Calculated properties

amorphous InGaZnO4 of low density (4.75 g/cm³), O atom (bonded to 1 In and 1 Ga; to 2 In and 1 Ga without the defect; 1.73 Å from the defect) at interstitial H (charge -1; as a hydroxyl; nearest metals Zn at 2.5 Å, In at 2.7 Å, In at 2.7 Å, Ga at 2.9 Å and Ga at 3.6 Å) by r2SCAN meta-GGA (remark: such values missed their lab check; a learned potential made the glass; it may ionize in a larger cell; metals trap two of the electrons, and in HSE06 such forms are almost never as stable as charge +1) -> ¹⁷O quadrupolar coupling constant C_Q -6.10 MHz, EFG asymmetry parameter η 0.61
amorphous SiO2 with 4.1×10¹⁴ OH/cm², reaction [C8H11O2Si]* + Ru(tmm)(CO)3 → [C8H11O2Si]Ru(tmm)(CO)2* + CO (Ru(tmm)(CO)3 = tricarbonyl(trimethylenemethane)ruthenium) at a full inhibitor layer of trimethoxy(phenyl)silane (bound by SiPh(OMe)3 + H* → SiC8H11O2* + CH4O; 2.1 per nm²), surface cell area 1.45 nm² by rev-vdW-DF2//r2SCAN+rVV10 (remark: not checked against measurements; an unconfirmed saddle; one patch of a glass that a learned potential made; the slab has a lower form) -> transition-state level, with the zero of energy at the separated reactants 1.25 eV, transition-state energy relative to the adsorbed state 1.83 eV
Ge in #227, cleavage through a sheet of interstitial H in the (111) plane, 14.31 H atoms/nm² (2 per primitive in-plane cell), charge-neutral supercell, cleaved between atomic layers 2.46 Å apart by r2SCAN meta-GGA (remark: not checked against measurements; the guests by themselves already part the crystal) -> change in relaxed work of separation per H atom (bulk-to-surface segregation energy, negative if embrittling) -1.06 eV, relative change in relaxed W_sep vs. the pure crystal -99.9 %, relaxed W_sep (total for the two surfaces) 0.002 J/m²
clean m-HfO2(-111), Cl atom (bonded to Ti, and to Hf of the surface; one of 3 alike) of intact adsorbed TiCl4, at a coverage of 0.76/nm² by r2SCAN ΔSCF on r2SCAN+rVV10 geometries (remark: not checked against measurements) -> ΔEB(Cl 2p3/2) relative to Ti-bonded Cl in TiCl4 gas -1.78 eV, initial-state part of BE(Cl 2p3/2) − BE(2p3/2 of Ti-bonded Cl in TiCl4 gas) -0.63 eV, Cl 2p3/2 BE shift due to final-state effects, referenced to Cl bound to Ti in TiCl4 vapor -1.15 eV
(2×1)-reconstructed Si(100) with one Cl on every dimer atom after Cl→F exchange of 1.7 per nm², 1.18 nm² supercell by HSE06//r2SCAN+rVV10 (remark: r2SCAN+rVV10 missed its lab check on level shifts) -> Ev of the slab's upper half relative to E_vac -6.64 eV, LUMO energy of the top half of the slab with respect to the vacuum level -4.92 eV
the (11-23) twin boundary in WC-type WC by r2SCAN meta-GGA (remark: not checked against measurements) -> W_sep referenced to bulk-cut surfaces after relaxation 4.97 J/m², perfect-crystal cleavage energy for the planes of the boundary 9.04 J/m²
bare Mo(110) slab, bis(acetylacetonato)dioxomolybdenum adsorbed on a full inhibitor layer of acetic acid (bound by AcOH → C2H3O* + O* + ½ H2; 3.9 per nm²), in-plane cell area 1.54 nm², pressure of the gas 10 Pa by transition-state theory on rev-vdW-DF2//r2SCAN+rVV10 (remark: not checked against measurements; with estimated vibrations) -> log10 of the equilibrium site occupancy (fraction of sites) by the intact molecule at 250 °C, neglecting reactions 0.0
Ir(111)-(2×2) with 0.25 ML of O in fcc sites, C atom (in C9H15Pt; bonded to 2 H and C, and to Ir of the surface) of the adsorbed product of the step Pt(MeCp)Me3 → C9H15Pt* + H* (Pt(MeCp)Me3 dissociates at a C-H bond of the ring's methyl), at a coverage of 0.98/nm² by r2SCAN+rVV10 (remark: the product may have lower forms) -> interatomic distance between bonded C and H atoms 1.09 angstrom, bonded C–C distance 1.47 angstrom, carbon–iridium bond distance to the surface 2.14 angstrom, height along the surface normal, measured from the adsorbate-free slab's topmost heavy atom 1.1 angstrom
the gas-phase dissociation Ir(iPr-amd) → Ir + iPr-amd, iPr-amd: N,N'-diisopropylacetamidinato by ωB97M-V//ωB97X-D3(BJ) (remark: not checked against measurements; includes a large, rough spin-orbit shift) -> bond dissociation energy at 0 K 3.09 eV
unsupported (01-12) slab of corundum-type α-Ga2O3 (space group R-3c) containing 8 cation layers, reference cell for hkl: 5.0 × 5.0 × 13.4 Å, adsorbate loading per face: 3 H2O per 27 Å² by r2SCAN+rVV10 (remark: this method missed its lab check) -> surface energy (mean of both faces, relative to the crystal and free H2O at 0 K) -0.64 J/m², integral adsorption energy per H2O, starting from the uncovered film (negative for exothermic uptake) -1.341 eV
wurtzite ZnO with 50% Be on the cation sublattice, unstressed single-domain crystal, disorder represented by a single Zn24Be24O48 quasirandom cell by r2SCAN+rVV10 -> clamped-ion elastic stiffness C33 397 GPa
Ta in #229, free-standing 2.34 nm thick (110) film, 10 monolayers by r2SCAN meta-GGA (remark: this method missed its lab check on elements' work functions) -> work function 4.84 eV
hydroxylated α-Al2O3(0001) surface with 15.3 bridging OH groups per nm², ordered monolayer of the aminosilane C14H16F17NSi (O-H* + R-SiMe2(NMe2) → O-SiMe2R* + HNMe2, R = 1H,1H,2H,2H-perfluorodecyl), surface density 3.41 molecules per nm², 2 in each cell by r2SCAN+rVV10 on rev-vdW-DF2 geometries (remark: this kind of calculation missed its lab check; such changes were mostly too negative) -> coating-induced work function change Δφ from the vacuum level shift under flat-band conditions 2.41 eV
bixbyite In2O3 in #206, Fe substitutional on In (Fe_In), In site surrounded by 6 O atoms averaging 2.19 Å away, m_tot(q = +1) = 4 μB, m_tot(q = 0) = 5 μB by HSE06 hybrid DFT (remark: such barriers missed their lab check, and real ones can be far lower) -> classical thermal barrier for electron capture from the 1D configuration-coordinate model, starting charge state +1 0.11 eV, Marcus barrier for conduction-band electron capture by the +1 charge state 0.23 eV
CF2C(O)O* dissociation to CFC(O)O* + F* at the (211) surface of rhodium by optB88-vdW//rev-vdW-DF2 (remark: not checked against measurements) -> ΔE of reaction with adsorbates at infinite separation -0.60 eV
tetragonal (P42/nmc) phase of HfO2 doped with Ca on 3.12% of cation sites, with 1.56% of the O sites vacant for charge compensation, 0% biaxial strain relative to the polar phase's (001) plane, lowest-energy orientation for this phase, one Hf31CaO63 SQS cell by HSE06 on r2SCAN+rVV10 geometries (remark: not checked against measurements) -> calculated bandgap (counting any defect levels) 5.81 eV
hexagonal GaN, H–vacancy defect pair (H_i–Vac_N), charge 0, Cs symmetry, local vibrational mode: the 2nd highest of 3, a bend or wag of H across its bonds to Ga and Ga by r2SCAN meta-GGA -> mode frequency (harmonic) 855 cm-1
amorphous 5:1:6 indium-gallium-zinc oxide, O atom (bonded to 1 In and 3 Zn; 2.82 Å from the defect) at interstitial H (charge -1; as a hydroxyl; nearest metals Zn at 2.1 Å, In at 2.4 Å, Zn at 2.5 Å, Zn at 2.6 Å and Zn at 2.9 Å) by r2SCAN meta-GGA (remark: not checked against measurements; a learned potential made the glass; the structure isn't a minimum in HSE06; it may ionize in a larger cell; metals trap two of the electrons, and in HSE06 such forms are almost never as stable as charge +1; includes a lasting rearrangement of the glass; without the cell's charged background, about 0.2 eV higher per unit of positive charge; with the core hole its sign may differ) -> initial-state O 1s core-level binding energy shift relative to the O average in the defect-free film -0.12 eV, ΔEB(O 1s, initial state) with respect to the same site in the defect-free cell 0.19 eV
gaseous S3⁺, doublet, rearranged, cation of: trisulfur by ωB97X-D3(BJ) -> harmonic wave number ν̃ of vibration 1 of 3 in order of increasing energy 236 cm-1, harmonic wave number ν̃ of vibration 2 of 3 in order of increasing energy 562 cm-1, harmonic wave number ν̃ of vibration 3 of 3 in order of increasing energy 728 cm-1
C54 TiSi2(001) / one sheet of graphene / bcc Mo(110) junction, listed from the bottom up, matched at 7:28:21 surface cells, strained by up to 2.9%, each crystal's close-packed rows turned from the last one's by 7° then 4°, with a the shortest axis and c the longest, taking the sheet's zigzag rows by r2SCAN+rVV10 (remark: an idealized interface) -> interlayer spacing (between the graphene and the upper Mo) 2.42 Å, shortest C-Mo distance (between the graphene and the upper Mo) 2.22 Å
electron-induced heterolytic cleavage MoO2Cl(NH2) → MoO2(NH2)⁺ + Cl⁻ in the gas phase by r2SCAN-D4//ωB97X-D3(BJ) (remark: not checked against measurements) -> thermodynamic energy threshold E_thr at 0 K 9.29 eV
gaseous MoCpH2⁻, quintet, anion of: (cyclopentadienyl)dihydridomolybdenum by ωB97X-D3(BJ) -> center-to-ligand d_min(Mo–C) 2.489 angstrom, center-to-ligand d_max(Mo–C) 2.515 angstrom, Mo–H interatomic distance (central atom to ligand) 1.793 angstrom, Cp(centroid)–Mo–H angle 130 deg, bond angle ∠(H–Mo–H) 100 deg
Gd-doped polar orthorhombic Hf0.5Zr0.5O2 (Pca2₁) with Gd on 6.25% of cation sites and charge-compensating vacancies on 1.56% of O sites, (001)-oriented film, ε = -2% (biaxial), one Hf15Zr15Gd2O63 special quasirandom structure, monodomain, x1 along the long cell axis, x3 along P referenced to fluorite by DFT (PBEsol) (remark: not checked against measurements) -> d33,eff of a clamped film along the film normal -2.39 pm/V
transformation of CH3C(O)OOH plus SiH(OH)(GeH3)2 into CH3COOH plus Si(OH)2(GeH3)2 under aqueous conditions, undissociated species, c = 1 mol/L, pure H2O as implicit solvent only by DLPNO-CCSD(T)/CBS//B3LYP-D4 plus ωB97M-V/SMD solvation (remark: checked against only a few measurements) -> Gibbs free energy change for the reaction at 25 °C -444.6 kJ/mol
MoI4* + Si* → MoI3* + SiI* on Si-terminated Mo5Si3(110) by harmonic transition-state theory on optB88-vdW//rev-vdW-DF2 (remark: the same calculation in rev-vdW-DF2 missed its lab check on barriers) -> log10 of the forward rate constant in s⁻¹ at 200 °C, per site at unit coverages 8.4, log10 of the forward rate constant in s⁻¹ at 300 °C, per site at unit coverages 9.2, log10 of the forward rate constant in s⁻¹ at 400 °C, per site at unit coverages 9.8, log10 of the site-normalized backward rate constant in s⁻¹ at unit coverages, 300 °C -7.0
a-In-Ga-O (cation ratio In:Ga = 1:5), O atom (bonded to 1 In and 2 Ga; 2.74 Å from the defect) at interstitial H (charge -1; as H on metal; nearest metals Ga at 1.6 Å, Ga at 2.6 Å, Ga at 3.1 Å, Ga at 3.2 Å and Ga at 3.3 Å) by r2SCAN meta-GGA (remark: not checked against measurements; a learned potential made the glass; usually not the lowest form at this charge; without the cell's charged background, about 0.2 eV higher per unit of positive charge; with the core hole its sign may differ) -> initial-state O 1s core-level binding energy shift relative to the O average in the defect-free film -0.30 eV, ΔEB(O 1s, initial state) with respect to the same site in the defect-free cell -0.32 eV
amorphous 3:1:2 indium-gallium-zinc oxide, nearest metal to an H on metal at an O vacancy holding one H (charge -1; with two electrons trapped on metals) by HSE06 ΔSCF on r2SCAN geometries (remark: not checked against measurements; a learned potential made the glass; without the cell's charged background, about 0.2 eV higher per unit of positive charge; some sites may ionize in a larger cell; most sites are probably less stable than at charge +1) -> mean Zn 2p core-level binding-energy shift over 4 Zn sites (relative to the Zn mean in the defect-free film) 0.26 eV, ΔEB(Zn 2p) relative to the Zn average in the defect-free film (minimum of 4 Zn sites) 0.12 eV, maximum ΔEB(Zn 2p) over 4 Zn-occupied sites, referenced to the mean for Zn in the defect-free film 0.49 eV
2H-WSe2, Rh substitutional on W (Rh_W) by r2SCAN+rVV10 (remark: this charge state isn't settled) -> net atomic charge of Rh from Bader analysis, defect charge state 0 0.19 e
gaseous TaEtCl⁺, triplet, rearranged, cation of: chloro(ethyl)tantalum by ωB97X-D3(BJ) -> Hirshfeld atomic charge of Ta 0.81 e, Hirshfeld atomic charge of Cl -0.01 e, Hirshfeld spin density on Ta 1.83, Hirshfeld spin density on Cl 0.04
c-C(CH2CH2)CHCHCHCH/Ru(10-11) by RPBE//rev-vdW-DF2 (remark: the same calculation in rev-vdW-DF2 missed its lab check) -> formation energy w.r.t. CH4(g) + H2(g) 7.51 eV
the gas-phase dissociation Mg(NMe2)(OH) → Mg(NMe2) + OH by CCSD(T)//ωB97X-D3(BJ) (remark: not checked against measurements) -> bond dissociation energy at 0 K 4.75 eV
monoclinic La:ZrO2 (space group P21/c) with 12.5% La on the cation sublattice, 3.12% compensating vacancies on the O sublattice and sequential dopant filling of adjacent cation layers perpendicular to the polar phase's c axis, unstrained Zr28La4O62 supercell by r2SCAN meta-GGA (remark: not checked against measurements) -> one third of the trace of the optical dielectric tensor 4.77